DFT results

RPBE on r2SCAN geometries predicts that ruthenium interstitial in amorphous Ti35Al15N50 (initially placed in the largest voids and relaxed, averaged over sites) (remark: the same calculation in r2SCAN missed its lab check; a learned potential made the glass; single hops understate the barrier to diffusion) has a lowest single-hop migration barrier of 1.26 eV and a solution energy at the saddle point of the lowest-barrier hop, relative to bulk Ru of 2.69 eV.

harmonic free energies on RPBE//rev-vdW-DF2 gives Zn-covered Ru(0001) surface (atomic Zn adlayer) (1.02 nm² surface supercell) (remark: not checked against measurements; rough, and ignores reactions; a lower bound, as no denser layer was counted) an equilibrium coverage (200 °C, under 10 Pa of Zn) of 15.7 per nm², an equilibrium coverage (300 °C, under 10 Pa of Zn) of 15.7 per nm² and an equilibrium coverage (400 °C, under 10 Pa of Zn) of 15.7 per nm².

r2SCAN with a full core hole predicts that an O atom (neighbours Ga at 1.93 Å (which has 4 O), Ga at 2.09 Å (6 O), In at 2.14 Å (6 O), In at 2.33 Å (6 O)) in amorphous 1:2:1 indium-gallium-zinc oxide (pristine, quenched model 3, 1 eV broadening, energies calibrated against the measured ZnO peak) (remark: not checked against measurements; a learned potential made the glass) has an oxygen K-edge photoabsorption cross section at peak 1 of 2 of 1.19 Mb and an oxygen K-edge photoabsorption cross section at peak 2 of 2 of 0.92 Mb.

DFT-r2SCAN predicts that an O atom (bonded to 1 In, 1 Ga and 1 Zn; 3.21 Å from the defect) at interstitial H (charge +1; as a hydroxyl; nearest metals Ga at 2.4 Å, In at 2.7 Å, Ga at 2.8 Å, Zn at 2.9 Å and In at 3.5 Å) in low-density a-InGaZnO4 (ρ = 5.53 g/cm³) (remark: such values missed their lab check; a learned potential made the glass) has a ¹⁷O NMR quadrupolar coupling parameter C_Q of 4.47 MHz and an asymmetry parameter of the nuclear quadrupole interaction of 0.71.

PBEsol (partly with r2SCAN force constants) + T-matrix and Boltzmann transport gives Ba on C's site in 3C-SiC (space group F-43m) (charge +4, no free-carrier scattering, 1e20 defects/cm³) (remark: the same calculation in r2SCAN missed its lab check on dopants that give free carriers; from a small supercell, whose images affect the defect strongly) a phonon thermal conductivity at 300 K with the defect's mass mismatch but unchanged force constants of 171 W m⁻¹ K⁻¹.

r2SCAN+rVV10 predicts that the etch step (*N)2(*NH)Si(OH) + HCl(g) → (*N)2SiCl(OH)···*NH2 (HCl adding across the Si-N back bond (to *NH)) on OH/NH-terminated β-Si3N4(0001) (6.0 OH/nm², 6.0 NH/nm²) (1.50 nm² supercell) (remark: one edge is a state of the slab's back; the surface is metastable, as it has a lower form) has a highest occupied level of the slab relative to the vacuum level before reaction of -6.62 eV and a position of the slab's lowest empty level prior to reaction, with the vacuum level set to zero of -1.99 eV.

DFT-r2SCAN predicts that the antipolar Pbca phase of HfO2 with Y and Nb substituted on 12.5% and 12.5% of the cation sites, respectively (fully relaxed, single Hf24Y4Nb4O64 SQS) (remark: not checked against measurements) has a shortest cell edge in the pseudocubic setting of 5.027 Å, an intermediate edge length of the pseudocubic cell of 5.088 Å and a longest pseudocubic lattice constant of 5.244 Å.

r2SCAN-D4/SMD//B3LYP-D4 with 12 explicit outer waters predicts that the aqueous equilibrium [Ru(H2O)6]³⁺ + C4H4NO2⁻ ⇌ [Ru(C4H4NO2)(H2O)5]²⁺ + H2O (ligand, in any protonation state: succinimidate) (remark: the same calculation in ωB97M-V/SMD missed its lab check; the method's mean absolute error on like measurements is 1.9 log units; a structure keeps a stray imaginary mode) has a base-10 logarithm of the binding constant K at 25 °C of 15.3.